Calculated properties

r2SCAN on r2SCAN+rVV10 geometries run on bare Cu(100), reacted SiHCl3 (split into Cl2HSi (on Cu) and Cl (on Cu)), coverage 0.99 per nm² (remark: other products may be lower) finished: Φ (with adsorbate) = 4.92 eV
r2SCAN+rVV10 run on non-crystalline GeS2, reaction Ge-S + H2S → Ge-SH + H-S of one molecule with one Ge-S bond, one site chosen for a low-lying TS, d(Ge–S) = 2.14 Å, ∠Ge–S–Ge = 100°, 3 S on the attacked Ge, 2 Ge on the leaving S (remark: a learned potential made the glass; the attacked bond doesn't fully break) finished: ZPE(TS) − ZPE(free gas) − ZPE(empty glass) = 0.00 eV, zero-point vibrational energy correction to the reaction energy (isolated molecule and bare glass as reactants) = 0.06 eV
HSE06 on r2SCAN geometries run on amorphous Ga-Zn oxide (Ga:Zn = 1:1), O atom (bonded to 2 Ga and 1 Zn; 3.07 Å from the defect) at an O vacancy holding one H (charge +1; as H on metal; the missing O was bonded to 2 Ga and 1 Zn; nearest metals Ga at 1.8 Å, Ga at 2.7 Å, Zn at 3.0 Å, Zn at 3.5 Å and Ga at 3.6 Å) (remark: such values missed their lab check; a learned potential made the glass) finished: ¹⁷O C_Q = 5.64 MHz
LAK on r2SCAN geometries run on β-Ga2O3 (C2/m) with Re on 4.17% of the Ga sites (1.6×10²¹ cm⁻³), periodic array of neutral dopants, site beside 6 O, at the undoped r2SCAN lattice, site symmetry m, no spin-orbit coupling (remark: not checked against measurements; dopant states pin the Fermi level, so the carrier count is an estimate) finished: centroid of the majority-spin Re d resonance in the conduction band, measured from the valence band maximum = 6.67 eV, bottom edge of the Re d level (majority spin) in the CB relative to the VBM = 6.49 eV, upper band edge of the majority-channel Re d states in the conduction band relative to the VBM = 7.03 eV, filling of the majority-spin rhenium d level in the conduction band = 0.0 %, Re weight of the majority-spin Re d level in the conduction band = 36 %
LAK on r2SCAN geometries run on amorphous In-Ga-Zn oxide (In:Ga:Zn = 10:1:1), O atom (neighbours In at 2.04 Å (which has 5 O), In at 2.11 Å (5 O), In at 2.14 Å (5 O); 2.62 Å from the defect) at an O vacancy (charge +2; the missing O was bonded to 4 In; nearest metals In at 2.1 Å, In at 2.4 Å, In at 2.4 Å, In at 2.7 Å and In at 3.6 Å) (remark: such values missed their lab check; a learned potential made the glass) finished: ¹⁷O C_Q = 3.76 MHz, asymmetry η_Q of the quadrupole coupling tensor = 0.89
PBEsol run on Co2Si (space group Pnma), Si randomly substituted for Co, defect site fraction 3.1/100 overall, 5% on Co sites, spin-polarized with FM initial guess finished: typical Si–Si nearest-neighbor distance = 2.91 Å, typical distance d(Si–Co) to the closest Co atom = 2.26 Å, typical Co–Co nearest-neighbor distance = 2.47 Å
DD-PBE0 on HSE06 geometries run on monoclinic HfO2 (space group P2_1/c), lithium–lanthanum defect pair (Li_i–La_Hf), charge +1, spin 1/2, about C1 symmetry, nucleus: La with 7 O at 2.23 to 2.47 Å, part of the defect, 4.44 Å from the atom with the most spin finished: spin density integrated over the atom's Voronoi cell = 0.012 electrons
HSE06 run on hexagonal La2O3 (space group P-3m1), Si on La's site next to interstitial O, charge +2, spin 1/2, about Cs symmetry, nucleus: O with 4 La at 2.34 to 2.41 Å and 1 O at 2.58 Å, 2.58 Å from the atom with the most spin finished: principal component of A(¹⁷O) with the smallest absolute value = -0.24 MHz, ¹⁷O principal hyperfine coupling constant (middle by magnitude) = -0.35 MHz, ¹⁷O A-tensor eigenvalue of largest magnitude = -17.3 MHz, core contribution to the ¹⁷O Fermi contact term = 4.57 MHz
LAK with a full core hole on r2SCAN geometries run on amorphous Ga-Zn oxide (Ga:Zn = 5:1), O atom (neighbours Ga at 1.84 Å (which has 4 O), Ga at 1.87 Å (4 O), Ga at 1.93 Å (5 O)), defect-free, quenched sample 2, 1 eV broadening, energy scale calibrated to ZnO's measured peak (remark: not checked against measurements; a learned potential made the glass) finished: cross section at the 1st of 3 maxima in the O K-edge NEXAFS spectrum = 1.09 Mb, σ_abs at O K-edge peak 2 of 3 = 0.78 Mb, absolute height of the 3rd of 3 oxygen K-edge absorption peaks = 0.43 Mb
r²SCAN run on Hf0.5Zr0.5O2 in the tetragonal P42/nmc structure with La replacing 3.12% of the cations and H replacing 1.56% of the anions, zero stress, one Zr16Hf15LaO63H special quasirandom structure (SQS) (remark: not checked against measurements) finished: minimum pseudocubic lattice parameter = 5.095 Å, intermediate axis length of the pseudocubic unit cell = 5.103 Å, max(a_pc, b_pc, c_pc) = 5.228 Å
r²SCAN run on amorphous In2O3 (a-In2O3), O atom (bonded to 4 In; 2.80 Å from the defect) at interstitial H (charge -1; as a hydroxyl; nearest metals In at 2.6 Å, In at 2.7 Å, In at 2.8 Å, In at 2.8 Å and In at 2.9 Å) (remark: such values missed their lab check; a learned potential made the glass; metals trap two of the electrons, and in HSE06 such forms are almost never as stable as charge +1; includes a lasting rearrangement of the glass) finished: ¹⁷O C_Q = -3.21 MHz, asymmetry η_Q of the quadrupole coupling tensor = 0.54
r2SCAN+rVV10 run on hydroxylated monoclinic ZrO2(-111), with 4.5 bridging OH per nm², surface O atom (bonded to H and Zr; accepting an H bond from N; 0.4 Å above the adsorbate-free surface's top heavy atom) beside intact adsorbed BuNH2, coverage 0.75 per nm² (remark: a bond of the surface opens) finished: bond distance R(O–H) = 0.96 Å, bond distance R(O–Zr) = 2.06 Å, H···acceptor distance of the hydrogen bond accepted from N = 1.89 Å
rev-vdW-DF2 run on adsorbed In4 cluster on fully H-capped 4H-SiC(0001) (one Si–H bond per top-layer Si), putative global minimum, unreacted with the surface (remark: the same calculation in r2SCAN+rVV10 missed its lab check; a larger cell may hold a lower, longer shape) finished: energy released per atom when isolated adatoms aggregate into the cluster (positive if exothermic) = 1.00 eV, energy cost of splitting off one atom as an isolated adatom = 1.88 eV, E_bind per atom, free-atom reference (positive = stable) = 1.41 eV, E_2 + E_2 − E_N (adsorbed clusters, N the total number of atoms) = 1.95 eV
G0W0@ωB97X-D3(BJ)//ωB97X-D3(BJ) run on gaseous Ir(cod), name: (1,5-cyclooctadiene)iridium (remark: not checked against measurements) finished: IE of occupied level 25, numbered from the top with degenerate levels merged = 24.0 eV, IE of occupied level 26, numbered from the top with degenerate levels merged = 25.6 eV
r2SCAN+rVV10 on rescaled r2SCAN geometries run on TiSi2 (space group Cmcm), phosphorus interstitial (P_i), energetically most favorable site, gaseous P2 as the P reservoir (remark: not checked against measurements; the lowest interstitial has a host atom off its site, which may take a high barrier to reach; in the undisturbed crystal it would dissolve less, bind to vacancies more strongly and perhaps move faster) finished: energy of solution ΔE_sol (ZPE not included) = 3.35 eV, solution energy including r2SCAN zero-point energy = 3.38 eV
DD-r2SCAN run on bixbyite Sc2O3, vacancy–aluminum defect pair (V_O–Al_Sc), minimum-energy configuration at every charge state (remark: not checked against measurements) finished: charge-state transition level (+/0) referenced to the VBM = 5.02 eV, pressure coefficient of ε(+1/0) − E_V = -3 meV/GPa, pressure dependence of the (+1/0) level depth below E_C, d(E_C − E_T)/dP = 11 meV/GPa